First-principles data

r²SCAN+rVV10 run on clean, 2×1-reconstructed (001) face of silicon, band of the symmetric Si-Cl stretch of Cl bonded to Si (one mode per cell) at the reacting site after the step SiH2Cl2(g) → SiHCl2* + H* (at neighbouring atoms of two dimers in one row (bare Ge and bare Ge)), cell covering 2.4 square nanometres (remark: not checked against measurements; this method's intensities are noisy on Si and Ge, and weak ones by twofold or more; the product may have lower forms) finished: integrated IR absorption intensity per cell, polarised along the surface normal = 13 km/mol